Ta$_{4}$W$_{3}$Pt in Pmmm was studied in r²SCAN, where its electric field gradient V$_{zz}$ at Pt equals 17.3 ×10²¹ V/m² and its quadrupole asymmetry parameter for platinum equals 0.36. Al$_{\mathrm{Ge}}$ in Zn$_{2}$GeSiN$_{4}$ in P2$_{1}$ (in equilibrium with the phases into which the crystal would decompose) was studied in r²SCAN with HSE06 band edges (remark: further charges may be stable), where its defect formation energy with E$_{F}$ halfway between the VBM and CBM equals 0.84 eV. Within DD-RSH-CAM, Sr on Si's site in diamond cubic Si in Fd-3m is found to have a transition level ε(0/+) measured from the VBM of 0.42 eV, a transition level ε(0/+) measured down from the CBM of 0.67 eV, a transition level ε(-/0) measured from the VBM of 0.63 eV and a transition level ε(-/0) measured down from the CBM of 0.45 eV. When Si (Fd-3m) is measured, the defect level below the conduction band is 0.28 eV (for Sr, donor). Ti$_{2}$NiGe$_{2}$ in C2/m was studied in r²SCAN, where its universal elastic anisotropy index equals 0.19. The 193Ir nuclear gamma resonance (NGR) spectrum of CaLa$_{3}$Ir$_{2}$ in Ibam was studied in r²SCAN, where its nuclear quadrupole splitting of Ir equals 1.37 mm/s, its electric field gradient V$_{zz}$ at Ir equals 8.58 ×10²¹ V/m² and its quadrupole asymmetry parameter for iridium equals 0.47. Within r²SCAN with spin–orbit coupling, MnCoP$_{2}$ in P2$_{1}$/m is found to have a Mn orbital moment for magnetization along the b axis of 0.012 μ_B, an orbital magnetic moment of manganese with spins along [−0.08 0 1] of 0.012 μ_B and an orbital magnetic moment of cobalt with spins along [−0.08 0 1] of 0.003 μ_B. OsOCl2 in Immm was studied in r²SCAN+rVV10, where its electric field gradient V$_{zz}$ at Os equals -35.6 ×10²¹ V/m², its quadrupole asymmetry parameter for osmium equals 0.20, its magnitude of C$_{Q}$(Os) equals 741 MHz and its maximum osmium nuclear quadrupole resonance (NQR) frequency equals 373 MHz. Within r²SCAN, DyCoSn in Pnma is found to have a Néel temperature excluding 4f moments of 225 K, a mean-field ordering temperature excluding 4f moments of 349 K and a Weiss temperature neglecting the 4f magnetic moments of -92 K. NaSr$_{2}$AmTi$_{4}$O$_{12}$ in P$\bar{4}$2m was studied in HSE, where its computed bandgap equals 2.95 eV. Ba$_{2}$PtBiN in P4/mmm was studied in r²SCAN+rVV10, where its visible light transmittance of a 10 nm film equals 43 %. Within r²SCAN, Ta$_{2}$PdPt$_{6}$ in C2/m is found to have a quadrupole asymmetry parameter for tantalum of 0.62. The 193Ir nuclear gamma resonance (NGR) spectrum of Sr$_{2}$IrSbN in P4/mmm was studied in r²SCAN+rVV10, where its nuclear quadrupole splitting of Ir equals -9.41 mm/s, its electric field gradient V$_{zz}$ at Ir equals -61.0 ×10²¹ V/m² and its quadrupole asymmetry parameter for iridium equals 0.00. Within r²SCAN with spin–orbit coupling, HfFeAl in P$\bar{6}$2m is found to have a magnetocrystalline anisotropy K of 1.79 MJ/m³ and a magnetocrystalline energy of 0.53 meV per magnetic atom. Within HSE06 with spin–orbit coupling, p-type transport in Sb$_{4}$O$_{5}$Cl$_{2}$ in P2$_{1}$/c is found to have a largest ratio of power factor to scattering time at room temperature of 7.7 ×10¹⁰ W/(m K² s), a largest ratio of power factor to scattering time at 600 K of 18 ×10¹⁰ W/(m K² s) and a largest ratio of power factor to scattering time at 900 K of 29 ×10¹⁰ W/(m K² s). Cs$_{2}$EuBr$_{4}$ in I4/mmm was studied in r²SCAN with spin–orbit coupling, where its magnetocrystalline anisotropy K equals 0.13 MJ/m³ and its magnetocrystalline energy equals 0.24 meV per magnetic atom. Within r²SCAN, v$_{\mathrm{Sn}}^{0}$ in Y$_{3}$PtIn$_{3}$Sn$_{2}$ in P$\bar{6}$2m (Sn-rich) (remark: ends as Pt on Sn's site, 4.9 Å from a vacancy of Pt) is found to have an E$_{form}$ of 0.15 eV. Pm$_{\mathrm{Ni}}$ in Cs$_{2}$Ni$_{3}$S$_{4}$ in P6$_{3}$/mmc was studied in r²SCAN+rVV10 with HSE06 band edges, where its number of unpaired electrons outside 4f shells in charge state -1 equals 2. Within r²SCAN, SrAl$_{2}$O(BO$_{3}$)$_{2}$ in R$\bar{3}$c (at 300 K) is found to have a lattice thermal conductivity (k$_{L}$) of 3.2 W m⁻¹ K⁻¹, an isotope-pure lattice thermal conductivity (LTC) of 3.2 W m⁻¹ K⁻¹, a phonon thermal conductivity κ$_{ph}$ in grains of size 100 nm of 2.9 W m⁻¹ K⁻¹, a lattice thermal diffusivity (D$_{lat}$) of 1.7 mm²/s and a heat-capacity-weighted anharmonic linewidth (% of frequency) of 2.8. Within r²SCAN, La$_{4}$Ir$_{2}$Au in Pnma is found to have an electric field gradient V$_{zz}$ at Au of 5.13 ×10²¹ V/m², a quadrupole asymmetry parameter for gold of 0.07, a magnitude of C$_{Q}$(Au) of 67.8 MHz and a maximum gold nuclear quadrupole resonance (NQR) frequency of 33.9 MHz. strontium chromite (SrCrO$_{3}$) in I4/mcm was studied in r²SCAN+U, where its total magnetic moment per atom equals 0.00 μB per atom. Within r²SCAN with spin–orbit coupling, tin hexaselenohypodiphosphate (Sn$_{2}$P$_{2}$Se$_{6}$) in P2$_{1}$/c (remark: The undoped crystal's own electrons and holes change the coefficient by 10 μV/K or more up to 10¹⁸ per cm³ at 900 K, and the second set's often at heavier doping and lower temperature too. Those values hang on the gap, and on giving electrons and holes the same relaxation time. r2SCAN usually makes a gap too narrow. HSE06 gives these bands a gap of 1.67 eV) is found to have an intrinsic conductivity per unit relaxation time (σ/τ) along the best-conducting principal axis at T = 600 K of 4.5e-05 ×10¹⁸ per Ω m s, a second-largest principal value of intrinsic σ/τ at 600 K of 1.4e-05 ×10¹⁸ per Ω m s and a σ$_{3}$/τ (undoped, 600 K) of 1.2e-05 ×10¹⁸ per Ω m s. RbCeSeS in R3m was studied in r²SCAN+rVV10 shifted to the HSE06 gap, where its refractive index in the long-wavelength limit equals 2.03, its electronic contribution to the dielectric constant equals 4.12, its optical constant n at 589 nm equals 2.09, its Δn (long-wavelength limit) equals 0.095, its birefringence Δn at 589 nm equals 0.113 and its V-number equals 21. Within r²SCAN, the 197Au nuclear gamma resonance (NGR) spectrum of Mg$_{2}$Ni$_{2}$AuZn$_{5}$ in P4/mbm is found to have a nuclear quadrupole splitting of Au of -0.36 mm/s, an electric field gradient V$_{zz}$ at Au of -3.40 ×10²¹ V/m² and a quadrupole asymmetry parameter for gold of 0.00. Within r²SCAN, the 193Ir nuclear gamma resonance (NGR) spectrum of ZnCoIrO$_{6}$ in P$\bar{3}$1c is found to have a nuclear quadrupole splitting of Ir of 1.10 mm/s, an electric field gradient V$_{zz}$ at Ir of 7.12 ×10²¹ V/m² and a quadrupole asymmetry parameter for iridium of 0.13.